- Al2 As1 B2 P3 (space group P3m1, no. 156): PBEsol θD from elastic constants 544.5 K